Within r2SCAN+rVV10, a neutral S vacancy in TaWSSe3 (space group P-3m1) (36-atom cell) is found to have a density of states within about 0.4 eV of the Fermi energy of 0.356 states/eV per atom.
ordered WS₁.₅Te₀.₅ (space group No. 8) was studied in optB86b-vdW, where its calculated Eg (direct) equals 1.390 eV.
MgAg₂SnTe₄ (space group No. 121) was studied in HSE12s, where its calculated band gap equals 0.90 eV.
Within DFT-HSE06, Ta₄Ru₃RhGa₂Al₂ (space group No. 44) is found to have a formation energy from the elements of -0.54 eV per atom.
Within HISS, the (001) surface of Cs2IrOCl5 (space group Cmcm) (8.6 Å film) is found to have an E_vac − E_VBM of 7.87 eV.
Within DFT-HSE06, ordered Ti₅Si₀.₅Ge₀.₅ (space group No. 12) (remark: doubtful: it includes the strain energy of another functional's geometry) is found to have a formation energy from the elements of -0.27 eV per atom.
Mo(Ta) in Ta₂O₅ (space group No. 65) (x_Mo = 8.33%) was studied in DFT-HSE06, where its calculated gap between the highest occupied and lowest unoccupied levels equals 1.990 eV, its total spin moment ms of the cell equals 1 μ_B and its max. atomic spin moment ms equals 0.873 μ_B.
Ca(Cu) in chalcopyrite CuGaS₂ (1 in every 10 substituted) was studied in r2SCAN+rVV10, where its substitution energy E_sub equals -0.76 eV.